First-principles data

Ir(111) at 300 °C with a lattice strain of −2% by our DFT code (PBE) -> d-band centre position Ed -2.46 eV, lowest exchange energy Eex with the second layer 0.00 eV, C–O stretch frequency of on-top CO 2053 cm⁻¹, adsorbed CO coverage 0.27 ML
Pd3Au on Ir(111) by VASP (RPBE) -> d-band centre position Ed -2.02 eV, lowest exchange energy Eex with the second layer 0.99 eV, upward shift of OH from the scaling line 0.12 eV, oxygen reduction reaction (ORR) overpotential 0.579 V
Ir/Rh(111) under −1.5% strain by VASP (RPBE) -> d-band centre position Ed -2.09 eV, lowest exchange energy Eex with the second layer -0.01 eV, upward shift of OH from the scaling line 0.10 eV, oxygen reduction reaction (ORR) overpotential 0.900 V, overpotential η of hydrogen evolution 0.18 V
Rh3Ag-covered rhodium (111) slab strained by +1.5% by RPBE -> d-band centre position Ed -1.59 eV, lowest exchange energy Eex with the second layer 1.11 eV, upward shift of OH from the scaling line 0.06 eV